Computed values

Crystal; System; Method; Remark; ⁷¹Ga NMR quadrupolar coupling parameter C_Q [MHz]; Asymmetry parameter η of the electric field gradient tensor
amorphous InGaZnO4 (cooled at 270 K/ps); "Ga atom (with a share of the trapped electrons; neighbours O at 1.86, 1.86 and 1.88 Å; nearest metal Zn at 2.45 Å; 1.96 Å from the defect) at an O vacancy (charge 0; the missing O was bonded to 1 In, 1 Ga and 1 Zn; nearest metals Zn at 1.3 Å, Ga at 2.0 Å, In at 2.4 Å, Ga at 3.2 Å and Ga at 3.5 Å)"; HSE06 on r2SCAN geometries; "such values missed their lab check; a learned potential made the glass; the sign means little, as η is near 1"; -8.1; 0.94